## YAG (Y3Al5O12) in Ia-3d, Au on Al's site, on the 24d site with 4 O neighbours at a mean 1.77 Å, in the growth that favours it most, with chemical potentials relative to the elements of 0 eV for Au and -6.85 eV for Al
r2SCAN with HSE06 band edges results
remark: not converged with the cell's size; an unsure finite-size correction; not checked against measurements
E_form at the VBM (q = +3): 1.26 eV

## molybdenum interstitial in amorphous Ta2O5, charge state +5, averaged over cells
r2SCAN+rVV10 on r2SCAN geometries results
remark: not checked against measurements; a learned potential made the glass; a lower path may be missing; a saddle is unconfirmed
migration barrier over 10 Å from the lowest-energy site: 3.28 eV

## N on O's site near the interface of amorphous SiO2 on amorphous InGaZnO4 (model 2), 3.5 Å into the amorphous InGaZnO4 from interface 2
DFT-r2SCAN results
remark: one site in one model; the glass itself may hold the carrier; the same calculation in HSE06 missed its lab check
Fermi level above the amorphous InGaZnO4 VBM at which charge states 0 and -1 have equal formation energy: 0.68 eV

## low quartz (SiO2), C incorporated on the O sublattice neighboring Li in an interstitial position (C_{O}–Li_{i}), charge 0, spin 1/2, about C1 symmetry, nucleus: O with 2 Si at 1.60 Å, 2.79 Å from the atom with the most spin
r2SCAN on HSE06 geometries results
remark: in a test radical the isotropic part was over 25% off the all-electron value
¹⁷O A_iso: -3.93 MHz
uniaxial hyperfine constant b of the oxygen-17 nucleus (A∥ = a + 2b): -3.70 MHz

## 4H-SiC (P63mc) with O on 1.56% of the C sites (7.6×10²⁰ cm⁻³), periodic array of neutral dopants, site beside 4 Si (quasi-cubic), at the undoped r2SCAN lattice, site symmetry m, no spin-orbit coupling
LAK on r2SCAN geometries results
remark: not checked against measurements; another form is close in energy, and other methods may prefer it
conduction electron group velocity as a fraction of the undoped band's at the filling level for one electron per dopant atom, corrected for folding by the dopant superlattice: 0.99
unfolded conduction-band spectral weight at the Fermi level expected for one electron per dopant: 73 %
O contribution to the conduction band at the energy reached by filling it with one electron per dopant: 0.5 %
host CB weight on the substitution site before doping (at EF for one electron per dopant): 0.7 %

## hydroxyl-covered α-Al2O3(0001) with terminal OH at 5.1/nm² and bridge-bonded OH at 5.1/nm², band of the bend of OH bonded to three Al (mixed with the antisymmetric Al-O stretch of OH bonded to three Al; the lower in wavenumber of 2 such; 7 modes per cell), 1.4 nm² supercell
rev-vdW-DF2 results
remark: such values missed their lab check in r2SCAN+rVV10
mean harmonic wavenumber weighted by IR intensity: 661 cm-1

## surface-fluorinated monoclinic HfO2(-111) (F coverage: 18.3 atoms/nm²), reaction Hf* + CH3CN(g) → Hf(CH3CN)* at a top Hf atom (originally bonded to 6 F; already out on the surface, 6.3 Å from its lattice site), after surface restructuring, in a cell of 1.31 nm²
HSE06-D3(BJ)//r2SCAN+rVV10 results
remark: not checked against measurements; the surface has many rebuilt forms, and lower ones may exist; the surface is metastable, as it has a lower form
ΔE of ligand uptake: -1.15 eV

## surface reaction CHCHCHCHC* → CHCHCHC* + CH* on the Si termination of HfSi(210) indexed with b < c < a
r2SCAN+rVV10//rev-vdW-DF2 results
remark: not checked against measurements
reaction energy with each species adsorbed separately: 0.07 eV

## Ag(111) with adsorbed OH and no other surface species or termination layer, adsorbed without dissociation, 0.87/nm²
r2SCAN+rVV10 results
remark: this method missed its lab check
adsorption energy (negative if bound): -2.70 eV

## amorphous indium gallium zinc oxide with an atomic ratio of In:Ga:Zn = 3:2:1, O atom (bonded to 2 In, 1 Ga and 1 Zn; 3.98 Å from the defect) at interstitial H (charge +1; as a hydroxyl; nearest metals Ga at 2.2 Å, Ga at 2.4 Å, Zn at 2.5 Å, In at 3.0 Å and In at 3.0 Å)
LAK on r2SCAN geometries results
remark: such values missed their lab check; a learned potential made the glass
nuclear quadrupole coupling constant C_Q of ¹⁷O: -2.35 MHz

## β-Ga2O3 in C2/m, Tc on Ga's site, charge +2, spin 1, on the Ga site with 6 O at a mean 2.00 Å, about C1 symmetry, nucleus: Ga with 4 O at 1.81 to 1.91 Å, 3.41 Å from the atom with the most spin
DD-PBE0 on HSE06 geometries results
⁶⁹Ga quadrupolar coupling constant CQ: 31.9 MHz
net unpaired spin inside the atomic Voronoi polyhedron: 0.005 electrons

## Mo in Im-3m, ordered alloy with Zr on 1 of 16 Mo sites, neutral Mo15Zr cell of symmetry Pm-3m, in tension along [100], other stresses relaxed
DFT-r2SCAN results
strain energy at 12.5% tensile strain: 215.8 meV/atom
strain energy at 15% tensile strain: 281.7 meV/atom
strain energy at 17.5% tensile strain: 344.8 meV/atom

## Ge(110) surface with each topmost Ge atom bonded to one H atom, etch step (*Ge)(*GeH)2Ge• + CH3F(g) → (*Ge)(*GeH)2GeF + CH3(g) (the dangling bond taking F from CH3F), 1.36 nm² supercell
transition-state theory on rev-vdW-DF2//r2SCAN+rVV10 results
remark: r2SCAN+rVV10 missed its lab check on barriers; semilocal DFT tends to lower or remove radicals' barriers
common logarithm of the rate in s⁻¹ per empty site for crossing the barrier from the gas at 1 Torr and 25 °C: -8.1
common logarithm of the rate in s⁻¹ per empty site for crossing the barrier from the gas at 1 Torr and 250 °C: -2.9
common logarithm of the rate in s⁻¹ per empty site for crossing the barrier from the gas at 1 Torr and 600 °C: 0.1
log10 of the rate constant in s⁻¹ for passage from the adsorbed state through the TS at 25 °C: -1.4
log10 of the rate constant in s⁻¹ for passage from the adsorbed state through the TS at 250 °C: 4.5

## interfacial Ta at coincident Cu(111)/Ti(0001), 0.66 nm² of interface per solute atom, supercell with 4:3 surface cells, rotation angle 30°, in-plane strains in Ti of -0.6% and -0.6%
DFT-r2SCAN results
remark: not checked against measurements; an idealized interface, with no sites tried inside the Ti; the conductor would break within itself first
ΔE_seg (free surface) for a solute moving from a bulk Cu substitutional site onto the Cu fracture surface, negative if bound: -0.02 eV

## an antiparallel bilayer of GaSe-type AlS on HfS2 in AbC BaaB stacking, sites lettered from the bottom, anions in capitals, strained to a common lattice
r2SCAN+rVV10 results
remark: not checked against measurements
highest valence-band energy minus the top-side vacuum energy, at 0.30 of the way from the Γ point to the K point: -6.302 eV
share of the VBM partial charge density in layer 1 from the bottom: 9 %
share of the VBM partial charge density in layer 2 from the bottom: 91 %
E_CBM(M) − E_vac (top side): -5.154 eV
layer 1 character of the conduction-band minimum (bottom layer = 1): 100 %
layer 2 character of the conduction-band minimum (bottom layer = 1): 0.00 %

## MoC in P-6m2, vacancy-assisted Pd migration, substituting for C, as a complex with a vacant C site
PBEsol on r2SCAN geometries results
remark: not checked against measurements; the host rearranges differently round the pair and the lone vacancy
vacancy–solute binding energy, positive for attraction: 0.74 eV

## periodic (111) heterostructure of alternating SrZrO3 and BaZrO3 perovskite layers, 1 and 1 cation planes in turn, stress-free, space group Pmn21, pseudocubic axes a ≤ b ≤ c, single domain at 0 K and fixed strain
r2SCAN+rVV10 with PBEsol's Born charges and ε∞ results
remark: not checked against measurements; the cell is polar, so this may be a frozen ferroelectric's response
cross-plane relative permittivity εr between applied fields of ±1 MV/cm: 43.6
ΔP⊥ at an out-of-plane field of 1 MV/cm: 3.78 μC cm⁻²
out-of-plane ESD at 1 MV/cm: 1.91 J/cm³

## amorphous gallium-zinc oxide (2:1 Ga:Zn), Zn atom (bonded to 4 O and 1 H; to 4 O without the defect; 1.76 Å from the defect) at interstitial H (charge -1; as H on metal; nearest metals Ga at 1.6 Å, Zn at 1.8 Å, Ga at 3.0 Å, Ga at 3.1 Å and Ga at 3.2 Å)
DFT-r2SCAN results
remark: such values missed their lab check; a learned potential made the glass; usually not the lowest form at this charge; includes a lasting rearrangement of the glass
⁶⁷Zn quadrupole coupling constant (C_Q): 19.8 MHz
quadrupolar asymmetry: 0.41

## clean Pt(111), surface Pt atom (bonded to H and 9 Pt, and to Si of the adsorbate; 0.1 Å above the adsorbate-free surface's top heavy atom; one of 3 alike) beside reacted Si2H6 (split into 2 × SiH (on Pt) and 4 × H (on Pt)), 0.94 nm⁻² coverage
PBEsol ΔSCF on r2SCAN+rVV10 geometries results
remark: its lab check passed, but had no case like this; other products may be lower
Pt 4f7/2 BE (vs. EF, one-point calibration to experiment): 71.58 eV
Pt 4f7/2 binding energy shift relative to the substrate peak: 0.52 eV

## otherwise clean GaSb(110), reaction SH* → S* + H* (decomposition of an adsorbed fragment; the group's H moves to a surface Sb atom that is three or more bonds from its site, and its S atom bonds to a surface Sb atom that is bonded to its site) at two bonded surface atoms (Ga-SH and Sb-H), 1.58 nm² cell
r2SCAN+rVV10 results
length of the newly formed H-Sb bond in the product: 1.70 Å
length of the newly formed S-Sb bond in the product: 2.47 Å

## hafnon (HfSiO4), Co incorporated on the Hf sublattice (Co_{Hf}), charge +1, spin 3, about C1 symmetry, nucleus: O with 1 Si at 1.64 Å, 1 Co at 1.93 Å and 1 Hf at 2.28 Å, 1.93 Å from the atom with the most spin
DD-PBE0 on HSE06 geometries results
remark: a lower, rearranged state exists; the ground state is unsure
¹⁷O A_iso: -16.5 MHz
uniaxial hyperfine constant b of the oxygen-17 nucleus (A∥ = a + 2b): -1.92 MHz
¹⁷O quadrupolar coupling constant CQ: -4.13 MHz
net unpaired spin inside the atomic Voronoi polyhedron: 0.154 electrons

## 4H-SiC(0001) slab whose top Si atoms each carry one OH, ordered monolayer of the silanetriol C10H7F17O3Si (O-H* + R-Si(OH)3 → O-Si(OH)2R* + H2O, R = 1H,1H,2H,2H-perfluorodecyl), packing density 3.05 molecules/nm², 1 per supercell
rev-vdW-DF2 results
remark: this kind of calculation missed its lab check; on the hexagonally stacked one of this polytype's two terraces; such tilts were far too large; the silanes aren't cross-linked; the reference surface relaxed to a lower form
polar angle of the tail axis measured from the substrate normal: 30 deg

## bare ZnO(10-10) in the wurtzite structure, ordered monolayer of the sulfonic acid C6H6O3S (R-SO3H → RSO3* + H*, R = phenyl, H* on a surface anion), packing density 2.98 molecules/nm², 1 per supercell
BEEF-vdW on rev-vdW-DF2 geometries results
remark: not checked against measurements
SAM formation energy per molecule vs the unfunctionalized surface and gas-phase precursor (negative if exothermic): -2.68 eV

## non-polar Pbcn phase of HfO2 with 9.38% of the cations replaced by Sc and 9.38% by V, cell and ions relaxed to zero stress, single Hf26Sc3V3O64 SQS cell
DFT (LDA) results
remark: not checked against measurements
shortest pseudocubic lattice parameter: 4.837 Å
intermediate pseudocubic lattice parameter: 5.100 Å
longest pseudocubic lattice constant: 5.612 Å

## As substituting for Si at the coincidence interface of Pnma NiSi(010) with two sheets of graphene, most stable site, one solute atom per 1.13 nm², matched at 4:21 surface cells, rotated by 12.6°, graphene strained by 2.4% and 1%
r2SCAN+rVV10 results
remark: an idealized interface, with no sites tried inside the graphene
nearest Ni neighbor distance of the As solute: 2.33 Å
nearest Si neighbor distance of the As solute: 2.79 Å
q_Bader of the As solute: -0.15 e
Voronoi cell volume of the As solute: 19.9 Å^3

## amorphous In-Zn oxide (In:Zn = 1:2), O atom (bonded to 2 In and 2 Zn; 3.20 Å from the defect) at interstitial H (charge -1; as a hydroxyl; nearest metals Zn at 2.4 Å, In at 2.5 Å, Zn at 2.6 Å, In at 2.7 Å and Zn at 2.7 Å)
DFT-r2SCAN results
remark: not checked against measurements; a learned potential made the glass; it may ionize in a larger cell; metals trap two of the electrons, and in HSE06 such forms are almost never as stable as charge +1; without the cell's charged background, about 0.2 eV higher per unit of positive charge; with the core hole its sign may differ
O 1s BE shift (initial state only) vs. mean O BE of the defect-free film: 0.26 eV
initial-state O 1s core-level binding energy shift relative to the same atom in the defect-free structure: -0.17 eV

## nitrogen on the oxygen site with added hydrogen near the interface of a-Al2O3 on a-InGaZnO4, 2.7 Å from interface 1 on the amorphous Al2O3 side
HISS results
remark: one site in one model; shallow levels aren't counted; the passivant doesn't stay bonded at the defect; includes a wider rearrangement of the stack; a more oxidized form may be more stable; its depth differs with its charge
equilibrium charge state for EF = E_VBM of a-InGaZnO4: 6 e
stable defect charge for the Fermi level at the bottom of the conduction band of amorphous InGaZnO4: 0.00 e

## amorphous indium gallium zinc oxide with an atomic ratio of In:Ga:Zn = 2:3:1, Ga atom (with a share of the trapped electrons; neighbours O at 1.96, 1.96 and 1.99 Å; nearest metal Zn at 2.32 Å; 2.84 Å from the defect) at interstitial H (charge -1; as a hydroxyl; nearest metals In at 2.6 Å, Ga at 2.8 Å, In at 2.9 Å, Ga at 3.0 Å and In at 3.1 Å)
HSE06 ΔSCF on r2SCAN geometries results
remark: not checked against measurements; a learned potential made the glass; metals trap two of the electrons, and in HSE06 such forms are almost never as stable as charge +1; includes a lasting rearrangement of the glass; without the cell's charged background, about 0.2 eV higher per unit of positive charge
gallium 2p core-level binding energy minus its mean value in the film without defects: -0.62 eV

## formation of [Sn(C2H3O2)2(H2O)2] from [Sn(C2H4O2)(OH)(H2O)2]⁺ and C2H3O2⁻ in aqueous solution with loss of H2O, ligand, in any protonation state: acetate
ωB97M-V/C-PCM//B3LYP-D4 with no outer waters results
remark: the same calculation in ωB97M-V/SMD missed its lab check
binding constant expressed as log10 K at 25 °C: 14.3

## HfO2 in Pca21, In incorporated on the Hf sublattice (In_{Hf}), charge state -2, total spin 1/2, approximate point group C1
DD-PBE0 on HSE06 geometries results
remark: this charge is never the stable one; the electron may be partly the host's own
sum of Hf atomic spin populations: 0.13 electrons
sum of In atomic spin populations: 0.42 electrons
sum of O atomic spin populations: 0.44 electrons

## the gas-phase ligand exchange Pt(CH3)2(cod) + AlH(CH3)2 → PtH(CH3)(cod) + Al(CH3)3, cod: 1,5-cyclooctadiene
collision theory for hard spheres 5 Å across results
remark: not checked against measurements; no saddle was found, and the real rate may be far lower; one step's saddle wasn't found in DFT
log10 k∞ at 100 °C (upper limit, k∞ in cm³ molecule⁻¹ s⁻¹): -9.5
log10 k∞ at 200 °C (upper limit, k∞ in cm³ molecule⁻¹ s⁻¹): -9.5
log10 k∞ at 300 °C (upper limit, k∞ in cm³ molecule⁻¹ s⁻¹): -9.4
log10 k∞ at 400 °C (upper limit, k∞ in cm³ molecule⁻¹ s⁻¹): -9.4

## amorphous InGaZnO4 (cooled at 3 K/ps), In atom (bonded to 7 O; 3.97 Å from the defect) at an O vacancy holding one H (charge +1; as H on metal; the missing O was bonded to 2 In and 2 Zn; nearest metals Zn at 1.9 Å, In at 2.0 Å, Zn at 2.3 Å, In at 2.4 Å and Ga at 3.4 Å)
DFT-r2SCAN results
remark: not checked against measurements; a learned potential made the glass; without the cell's charged background, about 0.2 eV higher per unit of positive charge; with the core hole its sign may differ
In 1s BE shift (initial state only) vs. mean In BE of the defect-free film: 0.55 eV
initial-state In 1s core-level binding energy shift relative to the same atom in the defect-free structure: 0.07 eV